Calculated properties

r2SCAN gives a tungsten-on-hafnium substitution complexed with interstitial hydrogen in HZO (space group Pc) (total magnetic moment 1 μB for q = +2 and 2 μB for q = +1, metastable configuration at q = +2) (remark: the pair isn't bound at some charges; the host also self-traps holes; such barriers missed their lab check, and real ones can be far lower) a Marcus-theory energy barrier to hole capture, initial charge +1 of 0.78 eV.

PBEsol on HSE06 geometries predicts that a silver-on-gallium substitution in β-gallium(III) oxide (charge -1, spin 1/2, on the Ga site with 6 O at a mean 2.00 Å, about C1 symmetry, nucleus: Ga with 4 O at 1.81 to 1.87 Å, 3.29 Å from the atom with the most spin) (remark: the isotropic part lacks core polarization) has an A_iso(⁶⁹Ga) of -8.72 MHz and an anisotropic part (A∥ − a_iso)/2 of the ⁶⁹Ga hyperfine interaction of 1.54 MHz.

r2SCAN gives a Ga atom (bonded to 4 O at 1.81 to 1.88 Å) (the 3rd highest in coupling of 3 such) in amorphous In-Ga-Zn oxide (In:Ga:Zn = 1:3:2) (defect-free, quenched sample 6) (remark: such values missed their lab check; a learned potential made the glass) a nuclear quadrupole coupling constant C_Q of ⁷¹Ga of 11.3 MHz and a quadrupole asymmetry parameter η of 0.14.

HISS predicts that an oxygen-site vacancy complexed with an oxygen-site vacancy in baddeleyite-type hafnia (O sites: CN = 4 to Hf, d_avg = 2.20 Å, and CN = 4 to Hf, d_avg = 2.20 Å, M = 1 μB (q = -1), 0 μB (q = -2)) (remark: the spin is unsure; such barriers missed their lab check, and real ones can be far lower) has a classical electron capture barrier at charge -1 from the configuration coordinate diagram of 0.01 eV and an Eb (Marcus), electron capture, q = -1 of 0.01 eV.

r2SCAN predicts that an O atom (bonded to 3 In; to 3 In and 1 Ga without the defect; 2.35 Å from the defect) at an O vacancy (charge +2; the missing O was bonded to 2 In and 1 Ga; nearest metals Ga at 2.0 Å, In at 2.2 Å, In at 2.6 Å, In at 3.0 Å and Ga at 3.4 Å) in indium gallium oxide (amorphous, 2 In per 1 Ga) (remark: such values missed their lab check; a learned potential made the glass) has a NQCC C_Q for ¹⁷O of 2.51 MHz and a quadrupole asymmetry parameter η of 0.39.

PBEsol gives the Sb monomer at an A step (square microfacet) on Al(111) (remark: not checked against measurements) an adsorption energy at the base of the step, with respect to an isolated atom (negative means binding) of -3.862 eV.

r2SCAN gives an O atom (bonded to 2 In and 1 Ga; 3.58 Å from the defect) at an O vacancy (charge +2; the missing O was bonded to 1 In and 2 Ga; nearest metals Ga at 2.3 Å, Ga at 2.4 Å, In at 2.6 Å, Zn at 2.8 Å and Ga at 3.1 Å) in non-crystalline In–Ga–Zn oxide with [In]:[Ga]:[Zn] = 2:3:1 (remark: not checked against measurements; a learned potential made the glass; includes a lasting rearrangement of the glass; without the cell's charged background, about 0.2 eV higher per unit of positive charge; with the core hole its sign may differ) an O 1s binding energy shift without final-state effects, relative to the O average in the defect-free film of -0.54 eV and a defect-induced initial-state shift in the O 1s binding energy of the same atom of 0.03 eV.

optB88-vdW on rev-vdW-DF2 geometries predicts that an ordered monolayer of the phosphonic acid C12H27O3P (R-PO(OH)2 → RPO3* + H2, R = dodecyl) on bare Ni(111) (4.81 molecules per nm², 1 per cell) (remark: this kind of calculation missed its lab check; such changes were mostly too negative; noisy by about 0.05 eV) has a ΔΦ of -1.13 eV.

PBEsol predicts that F diffusion along the Σ9 (221)[1-10] STGB in bcc W (remark: the same calculation in r2SCAN missed its lab check; may depend on the cell's width) has a ΔE(F_W–V_W) vs. the lowest-energy F configuration there of 0.59 eV and an energy of the F interstitial relative to the lowest-energy F configuration there of 0.29 eV.

HISS gives V_Si near the pseudomorphic Ge/Si(001) interface (3.4 Å into the Si from interface 1, at a site bonded to 4 Si, Fermi level at the VBM of Ge, against Si) (remark: one site in one model; not checked against measurements) a formation energy of the defect with charge q = 0 of 4.78 eV and a formation energy of the defect with charge q = -2 of 4.80 eV.

PBEsol predicts that a supported In_3 cluster on Mo(110) with a half-monolayer (2×1) adlayer of O in 3-fold hollows (lowest-energy isomer identified, without surface reaction) (remark: the same calculation in r2SCAN+rVV10 missed its lab check) has an energy per atom to break the cluster up completely into isolated adatoms on the surface of 0.10 eV, a reaction energy for cluster(N) → cluster(N−1) + isolated adatom, all adsorbed of 0.14 eV and an Eb = (E_slab + n E_atom − E_cluster/slab)/n of 2.83 eV.

HSE06 ΔSCF on r2SCAN+rVV10 geometries gives a Mo atom (bonded to O and 4 Cl, and to O of the surface) of intact adsorbed MoOCl4 on clean anatase-TiO2(101) slab (θ = 0.86 nm⁻²) (remark: its lab check passed, but had no case like this; partly dissociated, with a bond stretched by over 18%; its calibration, in a metal, may not carry over; at best metastable, as a reacted form is lower; less sure, as electrons probably drifted into a level that the hole pulls down; functionals disagree widely; less sure for a transition metal in a compound) a Mo 3d5/2 core ionization energy (relative to the vacuum level of the surface with no adsorbate, calibrated using one experimental peak) of 239.22 eV.

RPBE//r2SCAN+rVV10 predicts that the removal of one surface atom as NH3(g) on HCl-covered AlN(10-10) (9.7 HCl/nm², initially bare) (lateral cell area of 0.93 nm²) (remark: not checked against measurements; a rebuilt layer, which a real surface needn't reach; an upper bound) has an energy cost of removal at the easiest site found, with any ligands abstracted from the surface of 3.97 eV.

r2SCAN+rVV10 gives the etch step (*Sb)2GaF → the surface without it + GaF(g) (GaF leaving; once the site has reacted with 1 HF) on bare GaSb(110) (1.58 nm² cell) a zero-point contribution to ΔE_rxn to the separated products of -0.04 eV.

r2SCAN+rVV10 gives a surface Cu atom (bonded to 8 Cu, and to Cl and Mo of the adsorbate; level with the adsorbate-free surface's top heavy atom) beside intact adsorbed MoO2Cl2 on pristine Cu(100) (θ = 0.99 nm⁻²) (remark: at best metastable, as a reacted form is lower) a lower end of the Cu–Cu bond-length range of 2.47 angstrom, an upper end of the Cu–Cu bond-length range of 2.67 angstrom, a surface–adsorbate Cu–Cl bond length of 2.48 angstrom and a surface–adsorbate Cu–Mo bond length of 2.55 angstrom.

binary-encounter-Bethe (BEB) theory on G0W0 levels//ωB97X-D3(BJ) predicts that gaseous Rh(SiH3) (name: (silyl)rhodium) (remark: not checked against measurements) has a total ionization cross section at an incident electron energy of 10 eV of 0.456 Å², a total ionization cross section at an incident electron energy of 12 eV of 1.55 Å², a total ionization cross section at an incident electron energy of 15 eV of 3.73 Å², a total ionization cross section at an incident electron energy of 20 eV of 6.65 Å², a total ionization cross section at an incident electron energy of 30 eV of 10.0 Å² and a total ionization cross section at an incident electron energy of 50 eV of 12.1 Å².

DD-RSH-CAM predicts that Ga on Cd's site in zinc-blende CdTe (space group F-43m) (remark: spin-orbit coupling matters here, and is left out; a lower state may be missing; a charge may not be stable; this method missed its lab check) has a charge-state transition level (1+/1−) referenced to the VBM of 1.95 eV and a charge-state transition level (1+/1−) under the CBM of 0.02 eV.

optB88-vdW//rev-vdW-DF2 gives Co(CO)3(NO)(ads) on (Co,Si)-terminated CoSi(100) with I preadsorbed at 4.3 nm⁻² (simulation cell of 1.17 nm² in the surface plane) (remark: the same calculation in rev-vdW-DF2 missed its lab check on clean surfaces; the surface itself rearranges; an adsorbed state may be short-lived; a pose with a barely broken bond is lower; it may split as it lands) a change in E_ads with respect to the pristine surface (positive = less strongly bound) of 0.10 eV.

rev-vdW-DF2 gives CH on S's site in free-standing monolayer 1T-ZrS2 (remark: such values missed their lab check) a charge-state transition level (1+/1−) referenced to the VBM of 0.37 eV, a charge-state transition level (1+/1−) under the CBM of 0.77 eV and a (+1/-1) charge transition level relative to the vacuum level of -6.23 eV.

rev-vdW-DF2 gives an ordered monolayer of the aminosilane C16H37NSi (O-H* + R-SiMe2(NMe2) → O-SiMe2R* + HNMe2, R = dodecyl) on hydroxylated rutile SnO2(110), with 4.7 terminal OH and 4.7 bridging OH per nm² (2.33 molecules per nm², 1 per cell) (remark: this kind of calculation missed its lab check; sensitive to the slab's thickness; such tilts were far too large) a tail tilt angle θ from the surface normal of 64 deg.

DD-PBE0 on HSE06 geometries predicts that antisite gallium on the arsenic sublattice complexed with antisite gallium on the arsenic sublattice in ZB gallium arsenide (charge 0, spin 1, about Cs symmetry, nucleus: As with 4 Ga at 2.45 to 2.47 Å, 3.98 Å from the atom with the most spin) (remark: the ground state is unsure; the isotropic part lacks core polarization) has an isotropic part of the ⁷⁵As hyperfine interaction of 10.1 MHz and a ⁷⁵As dipolar hyperfine coupling A_dip (A∥ = A_iso + 2A_dip) of 9.34 MHz.

HSE06 gives interstitial H in amorphous In-Si oxide (In:Si = 5:1) (155-atom sample no. 5, Fermi level at the conduction band minimum, against ½H2) (remark: a learned potential made the glass; not checked against measurements) a formation energy at the most stable site in charge state +1 of -1.17 eV, a minimum formation energy across sites in the -1 charge state, excluding non-hydride configurations at -1 of 1.24 eV and a formation energy E_f at the most favorable site for OH with two neighboring trapped electrons at charge -1 of -0.03 eV.

r2SCAN with a full core hole predicts that an O atom (neighbours Zn at 1.93 Å (which has 4 O), In at 2.12 Å (6 O), In at 2.15 Å (6 O), Zn at 2.16 Å (5 O)) in indium zinc oxide (amorphous, 5 In per 1 Zn) (defect-free quenched configuration #7, spectral broadening 1 eV, measured ZnO peak used as the energy calibration standard) (remark: not checked against measurements; a learned potential made the glass) has a σ_peak (O K-edge absorption, 1st of 3 peaks) of 0.93 Mb, a cross section at the 2nd of 3 maxima in the O K-edge NEXAFS of 0.73 Mb and an O K-edge XANES intensity at the top of peak 3 of 3 (as a cross section) of 0.74 Mb.

LAK on r2SCAN geometries predicts that a Zn atom (bonded to 4 O; 3.72 Å from the defect) at an O vacancy (charge 0; the missing O was bonded to 2 In and 2 Zn; nearest metals In at 1.6 Å, In at 1.9 Å, Zn at 2.3 Å, Zn at 2.7 Å and Zn at 2.9 Å) in amorphous In-Ga-Zn oxide (In:Ga:Zn = 5:1:6) (remark: such values missed their lab check; a learned potential made the glass) has a ⁶⁷Zn C_Q of -19.1 MHz.